When Ruddlesden-Popper Sr2TiO4 [I4/mmm] (+3.6% shear strain between [110] and [001]) is calculated with r2SCAN+D3(BJ)-ATM, the strain energy per atom is 3.994 meV atom⁻¹ and the shear stress τ is 2.638 GPa.